crystal & symmetry & system & theory & remark & result \\
\hline
amorphous In-Ga oxide (In:Ga = 2:1) & - & In atom (bonded to 5 O; 3.05 Å from the defect) at an O vacancy holding one H (charge +1; as H on metal; the missing O was bonded to 2 In and 1 Ga; nearest metals Ga at 1.9 Å, In at 2.1 Å, In at 2.4 Å, Ga at 3.0 Å and In at 3.1 Å) & HSE06 on r²SCAN geometries & such values missed their lab check, which had only other elements; a learned potential made the glass & quadrupole coupling C_Q of ¹¹⁵In -186 MHz \\
pristine (110) face of RuAl & - & ordered monolayer of the amine C6H7N (R-NH2 → RNH2*, R = phenyl), coverage 3.19 molecules nm⁻², 2 per surface cell & rev-vdW-DF2 & this kind of calculation missed its lab check; r2SCAN+rVV10's magnetism here may be an artefact; such changes were mostly too negative; a ring has leant over, and binds through its carbons & change in work function on coating -1.94 eV \\
amorphous oxide of In and Ga in the atomic ratio 1:1 & - & O atom (bonded to 2 In and 2 Ga; to 1 In and 2 Ga without the defect; 2.27 Å from the defect) at an O vacancy with one H 3.2 Å away (charge -1; as H on metal; the missing O was bonded to 1 In and 2 Ga; the metals nearest to the vacant site are In at 1.7 Å, Ga at 1.7 Å, Ga at 2.2 Å, Ga at 2.6 Å and Ga at 3.5 Å) & DFT (r2SCAN) & not checked against measurements; a learned potential made the glass; metals trap two of the electrons, and in HSE06 such forms are almost never as stable as charge +1; includes a lasting rearrangement of the glass; without the cell's charged background, about 0.2 eV higher per unit of positive charge; with the core hole its sign may differ & initial-state O 1s binding-energy shift (relative to its element's mean in the defect-free film) -0.33 eV; initial-state O 1s binding-energy shift (relative to the same atom without the defect) -0.25 eV \\
amorphous Ta2O5 with 4.7 OH per nm² & - & C atom (bonded to H and 2 C; one of 3 alike) of intact adsorbed pyridine, coverage 0.79 per nm² & PBEsol ΔSCF on r²SCAN+rVV10 geometries & not checked against measurements; one small patch, and a learned potential made the glass; the surface is metastable, as it has a lower form & core-level C 1s binding-energy shift (relative to C bonded to H and 2 C in gaseous pyridine, a mean over 3 such atoms) -0.88 eV \\
fluorine-on-oxygen substitutional defect in InGaZnO$_4$ (amorphous, low density, 4.75 g/cm³) & - & charge -1, acting as a fluoride ion with two electrons trapped in its neighbourhood, F bonds: Ga 1.95 Å, In 2.22 Å & DFT (r2SCAN) & a learned potential made the glass & highest harmonic wavenumber of the defect's atoms, with the host held 338 cm-1; Bader charge of that F -0.80 e \\
hydroxyl-terminated monoclinic HfO$_2$ (-111) (terminal OH: 2.3 nm⁻², bridging OH: 2.3 nm⁻², H$_2$O: 2.3 nm⁻²) & - & surface O atom (bonded to H and Hf, and to In of the adsorbate; level with the adsorbate-free surface's top heavy atom) beside the adsorbed product of the step O-H* + InMe3 → O-InMe2* + CH4, areal coverage of 0.76 per square nanometer & r²SCAN on r²SCAN+rVV10 geometries & the product may have lower forms & Bader charge of O (ground state) -1.32 e; Bader charge of O (with the core hole, counting its charge) -0.84 e \\
splitting of surface-bound SiI$_2$N(C(CH$_3$)(NCH$_3$))(CH$_3$) into surface-bound SiIN(C(CH$_3$)(NCH$_3$))(CH$_3$) and one iodine adatom on the CoSi$_2$(110) face terminated by both cobalt and silicon & - & - & rev-vdW-DF2 & - & Si-I distance in the transition state (breaking bond) 3.40 Å; magnitude of the transition state's imaginary frequency (rigid slab) 28 cm-1; net Bader charge on the adsorbate in the transition state -0.41 e; zero-point correction to the forward barrier -0.01 eV \\
the reaction CHCCHCHCCH* → CHCCHCHCC* + H* on Rh(100) & - & - & harmonic transition-state theory on rev-vdW-DF2 & this method missed its lab check on barriers & log10 of the forward rate constant in s⁻¹ (200 °C) 6.4; log10 of the forward rate constant in s⁻¹ (300 °C) 7.7; log10 of the forward rate constant in s⁻¹ (400 °C) 8.5; log10 of the backward rate constant in s⁻¹ (300 °C, per site at unit coverages) 6.9; log10 of the reaction probability per collision from the gas (300 °C) 0.0 \\
N solute at the Σ19(331)[1-10] STGB in fcc Cu & - & interstitial solute, 3.59×10¹⁴ atoms/cm² & PBEsol + Landauer transport & the same calculation in r2SCAN missed its lab check on pure metals' clean boundaries; may not be converged & specific resistance added to the clean boundary's 0.265 fΩ m²; specific resistance 0.517 fΩ m²; mean electron reflection probability 37.5 %; Landauer conductance per area 0.7243 ×10¹⁵ S/m² \\
Si_2Ge≡Ge• dangling bond with added O, near the SiO$_2$/relaxed Si$_{0.5}$Ge$_{0.5}$(001) interface & - & in the Si$_{0.5}$Ge$_{0.5}$, 0.9 Å away from interface 1 & hybrid DFT (HSE06) & one site in one model; the site was built around H, so may be tight; a lower structure may be missing; the passivant also bonds to other atoms; its rebonding leaves an atom further out short of a bond; not checked against measurements & passivation reaction energy (negative if exothermic) exchanging atoms with O2 molecules (Fermi level at mid-gap of Si0.5Ge0.5) -3.17 eV; passivation reaction energy (negative if exothermic) from H2O, releasing H2 (Fermi level at mid-gap of Si0.5Ge0.5) -0.55 eV \\
tungsten trioxide (WO$_3$) & P2$_1$/c, #14 & substitutional strontium impurity at the tungsten site (SrW) & r²SCAN with HSE06 band edges & - & highest stable charge 4 e; lowest stable charge -4 e \\
fluorinated m-ZrO$_2$(-111), F areal density 18.0 × 10¹⁴ cm⁻² & - & reaction ZrCl* + F* + SiCl4(g) → ZrCl2* + SiFCl3(g) at a top Zr atom (originally bonded to 6 F; already out on the surface, 6.4 Å from its lattice site), on a reconstructed surface, cell area 1.33 nm² & ωB97M-V//r²SCAN+rVV10 & not checked against measurements; the surface has many rebuilt forms, and lower ones may exist; the surface is metastable, as it has a lower form & reaction energy of the ligand's uptake -0.26 eV \\
antipolar orthorhombic (Pbca) ZrO2 with N on 3.12% of the anion sites and F on 3.12% of the anion sites & - & supercell of Zr$_{32}$O$_{60}$N$_2$F$_2$, σ$_{ij}$ = 0 for all components & DFT (r2SCAN) & not checked against measurements & energy relative to the polar Pca21 phase -11.3 meV per formula unit \\
gaseous La(NMe2)2(OH) & - & name: bis(dimethylamido)(hydroxo)lanthanum & binary-encounter-Bethe (BEB) theory on G0W0 levels//ωB97X-D3(BJ) & not checked against measurements & total electron-impact ionization cross section at 50 eV 25.3 Å²; total electron-impact ionization cross section at 70 eV 26.6 Å²; total electron-impact ionization cross section at 100 eV 25.8 Å²; total electron-impact ionization cross section at 200 eV 20.4 Å²; total electron-impact ionization cross section at 500 eV 11.9 Å²; total electron-impact ionization cross section at 1000 eV 7.19 Å² \\
a bilayer of GaSe-type GaInS2 (S-Ga-In-S from the bottom) on SnSe2 in AbC AccA stacking & - & sites lettered from the bottom, anions in capitals, strained to a common lattice & rev-vdW-DF2 & not checked against measurements & valence band maximum relative to the vacuum above -6.270 eV; conduction band minimum relative to the vacuum above -5.632 eV \\
amorphous In-Ga-Zn oxide (In:Ga:Zn = 2:1:1) & - & O atom (of a hydroxyl; neighbours Zn at 2.08 Å (which has 4 O), In at 2.17 Å (6 O), Zn at 2.21 Å (6 O); H at 0.972 Å; 0.97 Å from the defect) at interstitial H (charge +1; as a hydroxyl; nearest metals Zn at 2.5 Å, In at 2.6 Å, Zn at 2.7 Å, Ga at 2.9 Å and Zn at 2.9 Å) & r²SCAN with half a core hole & such values missed their lab check; a learned potential made the glass; includes a lasting rearrangement of the glass & shift of the onset of the O K-edge absorption (relative to the same atom without the defect) 1.87 eV; shift of the centroid of the O K-edge absorption (relative to the same atom without the defect) 1.29 eV \\
reaction Al(N(CH3)2)2(acac)* → Al(N(CH3)2)(acac)* + N(CH3)2* on Al/Cu-terminated η2-CuAl(001) (axes b < c < a) & - & acac: acetylacetonate & harmonic transition-state theory on optB88-vdW//rev-vdW-DF2 & the same calculation in rev-vdW-DF2 missed its lab check on barriers & log10 of the forward rate constant in s⁻¹ (200 °C) 8.8; log10 of the forward rate constant in s⁻¹ (300 °C) 9.6; log10 of the forward rate constant in s⁻¹ (400 °C) 10.2; log10 of the backward rate constant in s⁻¹ (300 °C, per site at unit coverages) 9.5; log10 of the reaction probability per collision from the gas (300 °C) 0.0 \\
sinoite (disilicon dinitride oxide) & - & phosphorus–phosphorus defect pair (PSi–PSi), charge -2, C1 symmetry, local vibrational mode: the highest of 2, mainly a stretch of N-P & RPBE at r²SCAN's lattice & its lab check passed, but had no case like this & harmonic wavenumber 1276 cm-1 \\
Bi-substituted CaTiO$_3$ perovskite (2 Bi replacing Ca, 1 Ca vacancy, 8-f.u. cell) & - & unstressed, most stable arrangement identified, Pm space group & r²SCAN+rVV10 & not checked against measurements & share of O in the valence band edge 0.81; share of Bi in the valence band edge 0.16; share of Ti in the conduction band edge 0.95 \\
dimer-reconstructed Si(100)-(2×1) surface with each dimer atom capped by one Cl & - & etch step F(g) → F (on the site's own Si), with the surface's Si-Si (the named bond) parted (the first reaction of F• near the Si-Si back bond of (*Si)2SiCl2; once the site has reacted with 1 Cl2), A = 1.18 nm² per surface cell & r²SCAN+rVV10 & includes the strain of a crowded layer; its electronic state is in doubt & length of the new Si-F bond in the product 1.60 Å \\
wurtzite-structure GaN with 33.3% of its cation sites occupied by Gd & - & (0001) film, ε$_{xx}$ = ε$_{yy}$ = +3%, single SQS cell (Ga$_{32}$Gd$_{16}$N$_{48}$), lowest unconstrained switching pathway found, 48 f.u. switched & HSE06 on r²SCAN+rVV10 geometries & 4f levels left out & calculated band gap (at the transition state) 2.37 eV \\
In-Ga-Zn oxide (amorphous, 3:1:2 metal atomic ratio) & - & Zn atom (bonded to 4 O; 3.17 Å from the defect) at an O vacancy holding one H (charge -1; as H on metal; the missing O was bonded to 1 In and 2 Zn; nearest metals Zn at 1.8 Å, Zn at 2.0 Å, In at 2.1 Å, In at 3.3 Å and Ga at 3.4 Å) & HSE06 on r²SCAN geometries & such values missed their lab check; a learned potential made the glass; it may ionize in a larger cell; metals trap two of the electrons, and in HSE06 such forms are almost never as stable as charge +1 & quadrupole coupling C_Q of ⁶⁷Zn -32.2 MHz \\
θ_O = 0.5 ML on Mo(110), threefold hollow sites, (2×1) & - & band of the N-H stretch of NH bonded to two Mo and N (one mode per cell) at the reacting site after the step N2H4 → NHNH2* + H* (N2H4 dissociates at a bond to H), A$_{cell}$ = 1.1 nm² & rev-vdW-DF2 & not checked against measurements; the product may have lower forms & infrared intensity (per cell, field normal to the surface) 1.4 km/mol \\
reaction Pt(CH3)3(Cp)* → Pt(CH2)(CH3)2(Cp)* + H* on Si-terminated PtSi(011) (axes b < a < c) precovered with 5.7 I per nm² & - & lateral cell area: 1.58 nm² & optB88-vdW//rev-vdW-DF2 & the same calculation in rev-vdW-DF2 missed its lab check on clean surfaces' barriers; it binds differently on the clean surface & energy of the transition state less that on the clean surface, both relative to the gas 1.56 eV \\
the gas-phase protolysis RuCl2(CO)3 + N2H4 → Ru(NH2NH)Cl(CO)3 + HCl & - & - & PW6B95-D3(BJ)//ωB97X-D3(BJ) & the same calculation in ωB97M-V missed its lab check on transition metals' reaction enthalpies & reaction enthalpy at 298 K -41.4 kJ/mol \\
the gas-phase ion-pair formation e⁻ + SnCl3(hfac) → SnCl3⁺ + hfac⁻ + e⁻ & - & hfac: hexafluoroacetylacetonato & r²SCAN-D4//ωB97X-D3(BJ) & not checked against measurements & thermochemical threshold energy at 0 K 7.70 eV \\
gaseous GaMe2(NH3) & - & name: amminedimethylgallium & G0W0@ωB97X-D3(BJ)//ωB97X-D3(BJ) & not checked against measurements & binding energy of occupied level 7 (counted from the highest, with levels of like energy grouped) 13.4 eV; binding energy of occupied level 8 (counted from the highest, with levels of like energy grouped) 14.3 eV; binding energy of occupied level 9 (counted from the highest, with levels of like energy grouped) 18.1 eV; binding energy of occupied level 10 (counted from the highest, with levels of like energy grouped) 21.2 eV; binding energy of occupied level 11 (counted from the highest, with levels of like energy grouped) 24.4 eV; binding energy of occupied level 12 (counted from the highest, with levels of like energy grouped) 29.2 eV \\
MgO & Fm-3m & Ga on Mg's site next to Na on Mg's site, charge -1, spin 1/2, about C2v symmetry, nucleus: Mg with 6 O at 2.03 to 2.12 Å, 4.31 Å from the atom with the most spin, mean of 2 alike & PBEsol on HSE06 geometries & this charge is never the stable one; the isotropic part lacks core polarization & isotropic ²⁵Mg hyperfine coupling a -8.94 MHz; axial ²⁵Mg hyperfine coupling b (A∥ = a + 2b) -0.28 MHz \\
N vacancy near the interface of Si$_3$N$_4$ on the polar faces of GaN & - & 3.7 Å into amorphous Si$_3$N$_4$ from interface 2 (N face, (000-1), of GaN), site bonded to 3 Si & DFT (r2SCAN) & one site in one model; one charge is only metastable; the glass itself may hold the carrier; includes a wider rearrangement of the stack; not converged with the cell's size; the same calculation in HSE06 missed its lab check & transition level above valence band of GaN (+3/+2) 0.33 eV \\
third transition state in the aqueous cleavage of the Si-O bond of Si(OH)3-OHf(OH)3 (a cluster model of a silicate of Hf) by H3PO4 & - & 3 further explicit waters, etchant at 1 mol/L, associative path; at this point: H transfer & B3LYP-D4/C-PCM & - & Si-O distance (bond to the leaving group) 1.708 Å; magnitude of the imaginary frequency 604 cm-1 \\
[Ag(C$_2$O$_4$)(OH)]2− in water & - & linear, singlet, ligand bound by 1 carboxyl O; ligand, in any protonation state: oxalate & ωB97M-V/SMD//B3LYP-D4 with 12 explicit outer waters & - & total intrinsic atomic orbital charge on the outer waters -0.64 e \\
N dopant on the O site at the 180° (010) domain wall in orthorhombic Pca2_1 HfO$_2$ & - & with the tetragonal pattern kept and the polar layers in register, at +1% biaxial strain across the polar axis, charge -1, defect at (0.25, 0.75, 0.25) of the non-polar parent's cell, 3-fold O site, one defect per 53 Å² of wall, wall moving with oxygen staying in its cation tetrahedron & r²SCAN+rVV10 & not checked against measurements & barrier for the same area of wall without the defect 0.315 eV \\